DFT results

Formula & Space group & Method & Result \\
\hline
ZrTa5Mo6 & Immm & r²SCAN+D3(BJ)+SOC & average DOS within approximately ±0.4 eV of the Fermi level 0.891 states/eV per atom \\
In4PAs2Sb & I-42m & MS-B86bl & theoretical energy of the lowest unoccupied state relative to the highest occupied state 0.050 eV \\